Computed values

According to r2SCAN, Ba2MnTiS6 [R-3m] has a highest spin moment in any atom-centred sphere of 3.14 μB.

At the r2SCAN level, Ca2MnRh2 [Immm] shows a highest spin moment in any atom-centred sphere of 3.89 μB.

According to r2SCAN+rVV10, Ag3RuBr8 [C222] has a highest spin moment in any atom-centred sphere of 1.11 μB.

At the r2SCAN level, Ti8SnBi2 [C2/m] shows a highest spin moment in any atom-centred sphere of 1.09 μB.

According to r2SCAN+rVV10, Ba3U2VS9 [P-3m1] has a highest spin moment in any atom-centred sphere of 1.95 μB.

According to r2SCAN+U, Li2Co(PO4)F [Pnma] has a highest spin moment in any atom-centred sphere of 2.61 μB, an average spin splitting in the highest 1 eV of occupied states of 0.007 eV, an average spin splitting in the lowest 1 eV of unoccupied states of 0.002 eV and an energy of the lowest competing magnetic order relative to the lowest altermagnetic order of 0.6 meV per magnetic atom.

At the r2SCAN level, YbReO3 [Pnma] shows a highest spin moment in any atom-centred sphere of 1.12 μB, an average spin splitting in the highest 1 eV of occupied states of 0.003 eV, an average spin splitting in the lowest 1 eV of unoccupied states of 0.009 eV and an energy of the lowest competing magnetic order relative to the lowest altermagnetic order of 25 meV per magnetic atom.

According to r2SCAN+U+rVV10, Mn3SnCl8 [R-3m] has a highest spin moment in any atom-centred sphere of 4.51 μB.

At the r2SCAN level, Ti3Te [Pm-3m] shows a highest spin moment in any atom-centred sphere of 0.46 μB.

According to r2SCAN+U, CrP2O6 [C2/c] has a highest spin moment in any atom-centred sphere of 3.16 μB.

At the r2SCAN+rVV10 level, Ba7AuBi2O2 [I4/mmm] shows a highest spin moment in any atom-centred sphere of 0.35 μB.

According to r2SCAN+rVV10, ScPuI4 [P2/m] has a highest spin moment in any atom-centred sphere of 5.43 μB.

At the r2SCAN level, BaCaCuF7 [P2_1/c] shows a highest spin moment in any atom-centred sphere of 1.21 μB and an energy of the lowest competing magnetic order relative to the lowest altermagnetic order of -2.3 meV per magnetic atom.

At the r2SCAN level, gamma1-Cr5Al8 [I-43m] shows a highest spin moment in any atom-centred sphere of 2.85 μB.

According to r2SCAN, Co3N [P6_322] has a highest spin moment in any atom-centred sphere of 1.35 μB and an energy of the lowest competing magnetic order relative to the lowest altermagnetic order of -34 meV per magnetic atom.

At the r2SCAN level, MnRhGa2 [P4/mmm] shows a highest spin moment in any atom-centred sphere of 3.56 μB.

According to r2SCAN, MgPdCm2O6 [P21/c] has a highest spin moment in any atom-centred sphere of 6.37 μB and an energy of the lowest competing magnetic order relative to the lowest altermagnetic order of -4.1 meV per magnetic atom.

At the r2SCAN level, NiIrPt [P4mm] shows a highest spin moment in any atom-centred sphere of 1.00 μB.

At the r2SCAN level, Na3MgRu2O6 [P-1] shows a highest spin moment in any atom-centred sphere of 0.29 μB.

At the r2SCAN+U+rVV10 level, KLiFeCl5 [C2/c] shows a highest spin moment in any atom-centred sphere of 3.90 μB.

At the r2SCAN level, MnSe [P63mc] shows a highest spin moment in any atom-centred sphere of 4.26 μB and an energy of the lowest competing magnetic order relative to the lowest altermagnetic order of -35 meV per magnetic atom.

At the r2SCAN+U level, CoCO3 [Cmcm] shows a highest spin moment in any atom-centred sphere of 2.64 μB, an average spin splitting in the highest 1 eV of occupied states of 0.045 eV, an average spin splitting in the lowest 1 eV of unoccupied states of 0.012 eV and an energy of the lowest competing magnetic order relative to the lowest altermagnetic order of 3.3 meV per magnetic atom.

According to r2SCAN, GdWO4Cl [C2/m] has a highest spin moment in any atom-centred sphere of 6.88 μB.

At the r2SCAN+U+rVV10 level, Ca2CuO2Br2 [I4/mmm] shows a highest spin moment in any atom-centred sphere of 0.59 μB.

At the r2SCAN level, NpPt [Cmcm] shows a highest spin moment in any atom-centred sphere of 3.62 μB.

According to r2SCAN, CuFeSe4 [P21/c] has a highest spin moment in any atom-centred sphere of 3.20 μB, an average spin splitting in the highest 1 eV of occupied states of 0.063 eV, an average spin splitting in the lowest 1 eV of unoccupied states of 0.067 eV and an energy of the lowest competing magnetic order relative to the lowest altermagnetic order of 51 meV per magnetic atom.

According to r2SCAN, FeRh5Zn2B2 [P4/mbm] has a highest spin moment in any atom-centred sphere of 3.37 μB and an energy of the lowest competing magnetic order relative to the lowest altermagnetic order of -28 meV per magnetic atom.

According to r2SCAN, ScCoSn [P-62m] has a highest spin moment in any atom-centred sphere of 1.22 μB.

At the r2SCAN level, HfMnZn11 [C2/m] shows a highest spin moment in any atom-centred sphere of 3.50 μB.

At the r2SCAN+U+rVV10 level, MnGaCl5 [C2/c] shows a highest spin moment in any atom-centred sphere of 4.42 μB, an average spin splitting in the highest 1 eV of occupied states of 0.026 eV, an average spin splitting in the lowest 1 eV of unoccupied states of 0.10 eV and an energy of the lowest competing magnetic order relative to the lowest altermagnetic order of 0.0 meV per magnetic atom.

According to r2SCAN+U+rVV10, Na2CuHgCl6 [P1] has a highest spin moment in any atom-centred sphere of 0.58 μB.

According to r2SCAN+rVV10, TlMnGeSe3 [P2_1/m] has a highest spin moment in any atom-centred sphere of 3.94 μB.